O-site Cl dopant in a-InGaZnO4, at an O site originally bonded to Ga at 1.86 Å, Zn at 1.97 Å, In at 2.21 Å by DFT (r2SCAN) (remark: a learned potential made the glass; not checked against measurements; one site in one model; includes a lasting rearrangement of the glass) -> Fermi level, counted upwards from the conduction band minimum, at which the ion takes two electrons and parts into a neutral O vacancy and a distant ion (charge +1) 0.57 eV
F_O in amorphous In-Ga-Zn-O (In:Ga:Zn = 1:1:4), at an O site originally bonded to Zn at 1.87 Å, Zn at 1.92 Å, Zn at 1.93 Å, In at 2.24 Å by DFT (r2SCAN) (remark: a learned potential made the glass; not checked against measurements; one site in one model) -> Fermi level, counted upwards from the conduction band minimum, at which the ion takes two electrons and parts into a neutral O vacancy and a distant ion (charge +1) 0.34 eV
Cl_O in amorphous In-Ga-Zn-O (In:Ga:Zn = 4:1:1), at an O site originally bonded to Zn at 1.96 Å, In at 2.09 Å, In at 2.14 Å, In at 2.20 Å by HSE06 (relaxed in HSE06) (remark: a learned potential made the glass; not checked against measurements; one site in one model; includes a lasting rearrangement of the glass) -> Fermi level, counted upwards from the conduction band minimum, at which the ion takes two electrons and parts into a neutral O vacancy and a distant ion (charge +1) 0.71 eV
F_O in amorphous In-Ga-Zn-O (In:Ga:Zn = 3:2:1), at an O site originally bonded to Ga at 1.89 Å, Zn at 1.94 Å, In at 2.18 Å, In at 2.49 Å by HSE06 (relaxed in HSE06) (remark: a learned potential made the glass; not checked against measurements; one site in one model) -> Fermi level, counted upwards from the conduction band minimum, at which the ion takes two electrons and parts into a neutral O vacancy and a distant ion (charge +1) 0.80 eV
substitutional Cl on the O site in amorphous In-Zn-O (In:Zn = 2:1), mean over sites by DFT (r2SCAN) (remark: a learned potential made the glass; not checked against measurements; the sites that gave a value needn't be typical; some of the neutral vacancies are shallow in r2SCAN, and may ionise in a larger cell) -> Fermi level, counted upwards from the conduction band minimum, at which the ion takes two electrons and parts into a neutral O vacancy and a distant ion (charge +1) 0.99 eV
substitutional Cl on the O site in amorphous In-Ga-O (In:Ga = 1:2), at an O site originally bonded to Ga at 1.88 Å, Ga at 1.94 Å, Ga at 2.03 Å, Ga at 2.07 Å by HSE06 (relaxed in HSE06) (remark: a learned potential made the glass; not checked against measurements; one site in one model; includes a lasting rearrangement of the glass) -> Fermi level, counted upwards from the conduction band minimum, at which the ion takes two electrons and parts into a neutral O vacancy and a distant ion (charge +1) 0.06 eV
substitutional Cl on the O site in amorphous Ga-Zn-O (Ga:Zn = 1:2), mean over sites by HSE06 (relaxed in HSE06) (remark: a learned potential made the glass; not checked against measurements) -> Fermi level, counted upwards from the conduction band minimum, at which the ion takes two electrons and parts into a neutral O vacancy and a distant ion (charge +1) 0.00 eV
F on O's site in amorphous In-Ga-Zn oxide (In:Ga:Zn = 5:1:3), at an O site originally bonded to Zn at 1.91 Å, Zn at 1.98 Å, In at 2.16 Å, In at 2.23 Å by DD-PBE0 (remark: a learned potential made the glass; not checked against measurements; one site in one model) -> Fermi level, counted upwards from the conduction band minimum, at which the ion takes two electrons and parts into a neutral O vacancy and a distant ion (charge +1) 0.32 eV
F_O in amorphous In-Ga-Zn-O (In:Ga:Zn = 2:3:1), at an O site originally bonded to Ga at 1.88 Å, Ga at 2.02 Å, Zn at 2.12 Å, In at 2.22 Å by HISS (remark: a learned potential made the glass; not checked against measurements; one site in one model; includes a lasting rearrangement of the glass) -> Fermi level, counted upwards from the conduction band minimum, at which the ion takes two electrons and parts into a neutral O vacancy and a distant ion (charge +1) 0.50 eV
F on O's site in amorphous In-Ga oxide (In:Ga = 3:1), at an O site originally bonded to In at 2.13 Å, In at 2.21 Å, In at 2.31 Å, In at 2.64 Å by DFT (r2SCAN) (remark: a learned potential made the glass; not checked against measurements; one site in one model) -> Fermi level, counted upwards from the conduction band minimum, at which the ion takes two electrons and parts into a neutral O vacancy and a distant ion (charge +1) 1.60 eV